{"compound": "rhombohedral perovskite lanthanum aluminate", "system": "Hᵢ–Hᵢ pair, lowest formation energy configuration for each q", "method": "HSE06", "remark": "rough, as the host's stress is far from linear; it may have changed its form; not checked against measurements", "Fermi level above EV at which the stable charge state changes between +2 and 0, for the lowest-energy defect orientation at -1% strain under uniaxial stress along [100] [eV]": 3.328, "Fermi level above EV at which the stable charge state changes between +2 and 0, for the lowest-energy defect orientation at +1% strain under uniaxial stress along [100] [eV]": 3.360}